formula & space group & system & experiment & method & remark & surface energy σ [J/m2] \\
\hline
NiPtGe$_2$ & Pmc2$_1$ & (010) surface, 11.9-Å-thick slab & - & DFT (PBE) & doubtful: it includes the strain energy of another functional's geometry & 1.65 \\
Zr2CN & R-3m & (10-10) surface, 4.7 Å film & - & DFT (PBE) & doubtful: it includes the strain energy of another functional's geometry & 3.25 \\
Ta & Im-3m & (001) surface, 14.8 Å film & Ta (Im-3m): mean surface energy 2.5 J/m² (solid at melting point) & EAM (force field) & - & 2.28 \\
MgHg2 & I4/mmm & (100) surface, 9.8 Å film & - & DFT (PBE) & - & 0.46 \\
MgZnO2 & P3m1 & (11-20) surface, 6.6 Å film & - & DFT (PBE) & - & 1.09 \\
zincblende aluminum nitride & - & (110) surface, 15.6-Å-thick slab & - & PBE+D3 & doubtful: it includes the strain energy of another functional's geometry & 2.59 \\
MoWN$_2$ & P3m1 & (11-20) surface, 8.7-Å-thick slab & - & PW91 & doubtful: it includes the strain energy of another functional's geometry & 1.18 \\
chalcopyrite silver indium telluride & - & (110) surface, 9.3-Å-thick slab & - & PET-MAD-S 1.6 (machine-learned potential) & - & 0.29 \\